Calculated properties

vdW-DF3-opt1 predicts that Co$_4$CuSe$_8$ in F$\bar{4}$3m, cubic (-1.2% uniaxial deformation along [001]) has a DOS within ~0.4 eV of E$_F$ of 0.531 states/eV per atom, an E(ε) − E(0) of 0.604 meV per atom and a σ (uniaxial, tension positive) of -0.767 GPa.
HISS gives Hf2WNi4Ge4 in Immm a DOS within ~0.4 eV of E$_F$ of 0.344 states/eV per atom.